crystal, space group, expt., functional, remark, result
TeO2, Fdd2, "TeO2 (P41212): cohesive energy 3.57 eV per atom (heats of formation), formation enthalpy -77.69 kcal/mol (298 K); TeO2 (paratellurite, P41212): density 6 g/cm³ (293 K)", DFT (r2SCAN), -, ΔE_hull 15 meV atom⁻¹; cohesive energy per atom 3.69 eV/atom; D_calc 5.53 g/cm^3; ΔHf (incl. SOC) -1.024 eV/atom
scheelite LuVO₄, -, -, DFT (r2SCAN), -, maximum phonon frequency 917 cm-1; highest Γ-point LO phonon wavenumber 915 cm-1; average phonon frequency 388 cm-1; Debye temperature θD from the average phonon frequency 743 K; maximum phonon gap 204 cm-1; zero-point energy (ZPE) 72.1 meV atom⁻¹
MgSnAsP, I2₁2₁2₁, -, r2SCAN+rVV10, -, Mg phonon band center 246 cm-1; Sn phonon band center 135 cm-1; As phonon band center 163 cm-1; P phonon band center 270 cm-1
Ba4Sb2O9, P63/mmc, -, DFT (r2SCAN), has imaginary modes, optical permittivity ε_opt 3.52; n 1.88; birefringence 0.022; sub-bandgap reflectance 0.093; clamped-ion polarisability 28.8 Å³ per formula unit; highest polar longitudinal optical phonon frequency 751 cm-1